{"compound": "AuLa₆Pd", "space_group": "#139", "method": "r2SCAN", "formation energy per atom [eV/atom]": -0.4}
{"compound": "Hf₅N₆V", "space_group": "#12", "method": "r2SCAN", "formation energy per atom [eV/atom]": -1.8}
{"compound": "NpPuSe₄Tl₂", "space_group": "#10", "method": "r²SCAN+rVV10", "formation energy per atom [eV/atom]": -1.4}
{"compound": "Au₈Ba₃Sn₃", "space_group": "#12", "method": "r2SCAN", "formation energy per atom [eV/atom]": -0.6}
{"compound": "Ba₃RhZn₂", "space_group": "#62", "method": "r2SCAN", "formation energy per atom [eV/atom]": -0.3}
{"compound": "La2CoP", "space_group": "Amm2", "method": "r2SCAN", "formation energy per atom [eV/atom]": -0.8}
{"compound": "Au₂ScZr", "space_group": "#123", "method": "r2SCAN", "formation energy per atom [eV/atom]": -0.7}
{"compound": "Cs2UNp2S6", "space_group": "C2/m", "method": "r²SCAN+rVV10", "formation energy per atom [eV/atom]": -1.9}
{"compound": "Au₂LaSr", "space_group": "#123", "method": "r2SCAN", "formation energy per atom [eV/atom]": -0.8}
{"compound": "CaO₆Sr₂Te", "space_group": "#148", "method": "r2SCAN", "formation energy per atom [eV/atom]": -2.6}
{"compound": "NaSr4F10", "space_group": "C2/m", "method": "r2SCAN", "formation energy per atom [eV/atom]": -3.8}
{"compound": "O₈P₂Sr₃", "space_group": "#14", "method": "r2SCAN", "formation energy per atom [eV/atom]": -3.1, "experiment": "O8P2Sr3 (R-3m): formation enthalpy -985.4 kcal/mol (298 K)"}
{"compound": "C₂₀H₁₄O₁₀Zn", "space_group": "#2", "method": "r²SCAN+rVV10", "formation energy per atom [eV/atom]": -0.5}
{"compound": "La₃Sn₂Zn₄", "space_group": "#12", "method": "r2SCAN", "formation energy per atom [eV/atom]": -0.6}
{"compound": "Cl₆Fr₃U", "space_group": "#14", "method": "r²SCAN+U", "formation energy per atom [eV/atom]": -2.3}
{"compound": "LaNp₄O₁₂", "space_group": "#2", "method": "r²SCAN+U", "formation energy per atom [eV/atom]": -3.2}
{"compound": "Ce5Zr2O12", "space_group": "C2/m", "method": "r²SCAN+U", "formation energy per atom [eV/atom]": -3.8}
{"compound": "CGa₂Mn₂Sc₂", "space_group": "#12", "method": "r2SCAN", "formation energy per atom [eV/atom]": -0.5}
{"compound": "O₆Ru₂Zn", "space_group": "#150", "method": "r2SCAN", "formation energy per atom [eV/atom]": -1.1}
{"compound": "Br₃ClS", "space_group": "#31", "method": "r²SCAN+rVV10", "formation energy per atom [eV/atom]": -0.1}
{"compound": "Ca₃PSb", "space_group": "#8", "method": "r²SCAN+rVV10", "formation energy per atom [eV/atom]": -1.2}
{"compound": "LaSiZn", "space_group": "#187", "method": "r2SCAN", "formation energy per atom [eV/atom]": -0.7}
{"compound": "Cl₈Cs₃Fe₂Tl", "space_group": "#5", "method": "r²SCAN+U+rVV10", "formation energy per atom [eV/atom]": -1.7}
{"compound": "Pt₉RhSc₂", "space_group": "#123", "method": "r2SCAN", "formation energy per atom [eV/atom]": -0.7}